{"formula": "V_O near an interface of HfO2/SiO2/Si(110)", "case": "0.1 Å into the amorphous HfO2 from interface 2, the first interface of SiO2 with HfO2, at a site bonded to 2 Hf + 1 Si, Fermi level at the VBM of Si, against O2 molecules", "xc": "r2SCAN", "remark": "one site in one model; a nearby site is lower; a lower state of another sort isn't counted; a lower structure may be missing; not checked against measurements", "formation energy (charge +2) [eV]": 5.87}
{"formula": "H_i defect in amorphous In-Sn oxide, cation ratio In:Sn = 9:1", "case": "mean over sites, Fermi level at the conduction band minimum, against ½H2", "xc": "r2SCAN", "remark": "a learned potential made the glass; not checked against measurements", "formation energy (charge +1) [eV]": -1.37, "formation energy (charge -1, counting only the hydride at -1) [eV]": 1.85}
{"formula": "SiH3SiHSiH3 adsorbed on Si-terminated CoSi2(111) precovered with 1.3 iPr-amd per nm²", "case": "1.49 nm² cell, iPr-amd: N,N'-diisopropylacetamidinate", "xc": "rev-vdW-DF2", "remark": "this method missed its lab check on clean surfaces; an adsorbed state may be short-lived", "formation energy (against SiH4(g) and H2(g)) [eV]": -0.76}
{"formula": "CH2OH adsorbed on Ru(0001) precovered with 5.9 Cl per nm²", "case": "1.02 nm² cell", "xc": "RPBE//rev-vdW-DF2", "remark": "the same calculation in rev-vdW-DF2 missed its lab check on clean surfaces", "formation energy (against CH4(g), H2O(g) and H2(g)) [eV]": 1.86, "change in adsorption energy from the clean surface (positive if weaker) [eV]": 0.15}
{"formula": "amorphous indium gallium zinc oxide (In:Ga:Zn = 3:2:1 in atomic ratio) with interstitial oxygen", "case": "at a site where it rests at charge 0 as a peroxide ion, with O bonded to In at 2.11 Å, In at 2.34 Å, In at 2.56 Å, and O bonded to In at 2.17 Å, In at 2.26 Å, In at 2.31 Å, Fermi level at the conduction band minimum, against ½O2", "xc": "HISS", "remark": "a learned potential made the glass; not checked against measurements, and a related check on crystals missed; a single hole may be bound too weakly; one site in one model; includes a lasting rearrangement of the glass", "formation energy (charge -1) [eV]": 0.08}
{"formula": "interstitial F in amorphous Ga-Zn oxide (Ga:Zn = 2:1)", "case": "at a site where it rests at charge -1 as a fluoride ion, with F bonded to Zn at 2.05 Å, Zn at 2.09 Å, Zn at 2.29 Å, Zn at 2.33 Å, Fermi level at the conduction band minimum, against ½F2", "xc": "HSE06", "remark": "a learned potential made the glass; not checked against measurements; one site in one model; includes a lasting rearrangement of the glass", "formation energy (charge -1) [eV]": -3.76}
{"formula": "Al(CH3)2 adsorbed on Al-terminated RuAl(100) precovered with 2.5 Me-amd per nm²", "case": "1.61 nm² cell, Me-amd: N,N'-dimethylacetamidinate", "xc": "rev-vdW-DF2", "remark": "this method missed its lab check on clean surfaces", "formation energy (against Al(s), CH4(g) and H2(g)) [eV]": 1.01}
{"formula": "SiHCl2 adsorbed on Ru/Si-terminated CsCl-type RuSi(110) precovered with 3.1 PF3 per nm²", "case": "0.97 nm² cell", "xc": "RPBE//rev-vdW-DF2", "remark": "the same calculation in rev-vdW-DF2 missed its lab check on clean surfaces", "formation energy (against HCl(g), SiH4(g) and H2(g)) [eV]": -1.42, "change in adsorption energy from the clean surface (positive if weaker) [eV]": 0.74}
{"formula": "SiH3SiHSiH3 adsorbed on Co/Si-terminated CoSi(100) precovered with 2.6 acac per nm²", "case": "1.56 nm² cell, acac: acetylacetonate", "xc": "RPBE//rev-vdW-DF2", "remark": "the same calculation in rev-vdW-DF2 missed its lab check on clean surfaces", "formation energy (against SiH4(g) and H2(g)) [eV]": -0.16}
{"formula": "HCO on the Al/Cu-terminated (101) facet of the θ phase of CuAl2", "xc": "RPBE//rev-vdW-DF2", "remark": "the same calculation in rev-vdW-DF2 missed its lab check; the surface itself rearranges", "formation energy (against CH4(g), H2O(g) and H2(g)) [eV]": 2.36}
{"formula": "interstitial H near the interface of amorphous Al2O3 on ZnO(11-20)", "case": "1.8 Å into the amorphous Al2O3 from interface 1, bonded to 1 O at charge +1, bonded to 1 Al at charge -1, Fermi level at the VBM of ZnO, against H2 molecules", "xc": "HISS", "remark": "one site in one model; not converged with the cell's size; not checked against measurements", "formation energy (charge +1) [eV]": -3.70}
{"formula": "Zn-on-Hf substitutional defect near the amorphous HfO2/amorphous InGaZn4O7 heterointerface", "case": "located 1.7 Å from interface 1 within amorphous HfO2, 7 O nearest neighbours, E_F at VBM(a-InGaZn4O7), μ referenced to hcp Zn, hcp Hf", "xc": "HSE06", "remark": "one site in one model; includes a wider rearrangement of the stack; a hybrid's energy for a metal is a doubtful reference; not checked against measurements", "formation energy (charge -1) [eV]": 10.99}
{"formula": "O vacancy near the interface of amorphous HfO2 on single-layer MoS2", "case": "interface 2, 2.2 Å into a-HfO2, site CN = 3 (Hf), ε_F at VBM of ML-MoS2, μ set by the O2 molecule", "xc": "r2SCAN+rVV10", "remark": "one site in one model; a lower structure may be missing; not checked against measurements", "formation energy (charge +2) [eV]": 0.19}
{"formula": "adsorbed NH2 on Ir(211) bearing 1.6 preadsorbed 1,1,1,5,5,5-hexafluoroacetylacetonate (hfac) groups per nm²", "case": "1.82 nm² cell, hfac: hexafluoroacetylacetonate", "xc": "RPBE//rev-vdW-DF2", "remark": "the same calculation in rev-vdW-DF2 missed its lab check on clean surfaces", "formation energy (against NH3(g) and H2(g)) [eV]": -0.88}
{"formula": "substitutional F on the O site in amorphous In-Ga-O (In:Ga = 3:1)", "case": "at an O site with original Ga–O bonds of 1.89 and 1.98 Å and In–O bonds of 2.15 and 2.45 Å, E_F at the CBM, referenced to ½F2 and ½O2", "xc": "HISS", "remark": "a learned potential made the glass; not checked against measurements; one site in one model; includes a lasting rearrangement of the glass", "formation energy (charge +1) [eV]": -0.58}
{"formula": "interstitial H in the Si3N4/Si(111) interface region", "case": "d = 0.6 Å from interface 1 into the a-Si3N4, q = +1: bonded to 1 N, q = -1: bonded to 1 Si, Fermi level at the valence-band maximum of Si, relative to H2 molecules", "xc": "HISS", "remark": "one site in one model; its rebonding leaves an atom further out short of a bond; not checked against measurements", "formation energy (charge 0) [eV]": 1.68}
{"formula": "a Si vacancy near the interface of SiO2 on Si0.75Ge0.25(001) strained to Si", "case": "5.0 Å into the Si0.75Ge0.25 from interface 1, at a site bonded to 1 Ge + 3 Si, Fermi level at the VBM of Si0.75Ge0.25, against Si", "xc": "r2SCAN", "remark": "one site in one model; not checked against measurements", "formation energy (charge -2) [eV]": 3.94}
{"formula": "missing O atom near the interface of a Si2N2O film on Si(001)", "case": "in a-Si2N2O 4.0 Å from interface 1, at a site bound to 2 Si, Fermi energy at the Si valence-band edge, against the isolated O2 molecule", "xc": "HISS", "remark": "one site in one model; not checked against measurements", "formation energy (charge +2) [eV]": 6.55, "formation energy (charge +1) [eV]": 6.98, "formation energy (charge 0) [eV]": 5.96}
{"formula": "V_O near an interface of Hf0.5Zr0.5O2/SiO2/Si(001)", "case": "0.9 Å into the amorphous SiO2 from interface 2, the first interface of SiO2 with Hf0.5Zr0.5O2, at a site bonded to 1 Si + 1 Zr, Fermi level at the VBM of Si, against O2 molecules", "xc": "r2SCAN", "remark": "one site in one model; includes a wider rearrangement of the stack; not checked against measurements", "formation energy (charge +2) [eV]": 3.44}
{"formula": "interstitial H near the interface of HfO2 on Ge(001)", "case": "3.9 Å into the Ge from interface 1, the upper (001) face of Ge against HfO2, bonded to 1 Ge at charge +1, bonded to 1 Ge at charge -1, Fermi level at the VBM of Ge, against H2 molecules", "xc": "HISS", "remark": "one site in one model; not checked against measurements", "formation energy (charge 0) [eV]": 1.48}
{"formula": "surface-bound SiF2I on (210)-oriented HfSi (silicon termination, axial lengths b < c < a)", "xc": "r2SCAN+rVV10//rev-vdW-DF2", "remark": "the same calculation in rev-vdW-DF2 missed its lab check", "formation energy (against HF(g), SiH4(g), HI(g) and H2(g)) [eV]": -5.02}
{"formula": "CH2CHCH adsorbate on delta-Ni2Si(100) indexed with b < a < c, Ni termination, precovered with Si at 15.3 nm⁻²", "case": "simulation cell of 1.05 nm² in the surface plane", "xc": "r2SCAN+rVV10//rev-vdW-DF2", "remark": "the same calculation in rev-vdW-DF2 missed its lab check on clean surfaces; the surface itself rearranges", "formation energy (against CH4(g) and H2(g)) [eV]": 2.57, "change in adsorption energy from the clean surface (positive if weaker) [eV]": -0.48}
{"formula": "interstitial hydrogen near the interfaces of a ZrO2/SiO2 bilayer dielectric on Si(001)", "case": "0.7 Å into the amorphous SiO2 from interface 2, the first interface of SiO2 with ZrO2, bonded to 1 O at charge +1, bonded to 2 Zr at charge -1, Fermi level at the VBM of Si, against H2 molecules", "xc": "r2SCAN", "remark": "one site in one model; the H stays a proton, with its electrons on the stack's own atoms; not checked against measurements", "formation energy (charge 0) [eV]": 0.99}
{"formula": "atomic H adsorbed on Al/Co-terminated CoAl(110) precovered with 17.6 Co per nm²", "case": "0.91 nm² cell", "xc": "RPBE//rev-vdW-DF2", "remark": "the same calculation in rev-vdW-DF2 missed its lab check on clean surfaces; may include the slab's own magnetism", "formation energy (against H2(g)) [eV]": -0.49, "change in adsorption energy from the clean surface (positive if weaker) [eV]": 0.11}